First-principles data

Crystal & Symmetry & Case & Method & Remark & Defect formation energy [eV] \\
\hline
triclinic Ag$_{8}$Ba$_{3}$Ga$_{3}$ & P$\bar{1}$, no. 2 & neutral V$_\text{Ba}$ center (18-fold site), 28 atoms per supercell, pure elements as reference & PET-OMat-S (machine-learned potential) & - & 1.93 \\
tetragonal Be$_{12}$Nb & I4/mmm, no. 139 & neutral V$_\text{Be}$ center (10-fold site), 52-atom cell, Nb-rich growth conditions & HSE06 & doubtful: it includes the strain energy of another functional's geometry & 1.75 \\
tetragonal MnNbPt$_{14}$ & P4/mmm, no. 123 & neutral V$_\text{Pt}$ center (site 5 of 5), 32 atoms per supercell, pure elements as reference & PBEsol & - & 1.57 \\
Ti2C & Fd-3m & neutral C interstitial, 24-atom cell, Ti-rich & PBEsol & - & 0.21 \\
Ge6Si5C3 & Cm & neutral C-on-Ge antisite (site 3 of 6), 28-atom cell, from the pure elements & rev-vdW-DF2 & doubtful: it includes the strain energy of another functional's geometry & 1.05 \\
monoclinic BePbS$_{8}$Zn$_{6}$ & Cm, no. 8 & neutral V$_\text{S}$ center (site 2 of 8), 32 atoms per supercell, pure elements as reference & PET-MAD-S 1.6+D3(BJ) (machine-learned potential) & - & 3.78 \\
UFeGa5 & P4/mmm & neutral Ga-on-Fe antisite, 28-atom cell, from the pure elements & PBEsol & doubtful: the run may have ended in a false, metastable or unconverged electronic or spin state & 0.83 \\
Pt5ZnAs & P4/mmm & neutral B interstitial, 28-atom cell, from the pure elements & r²SCAN & - & 0.45 \\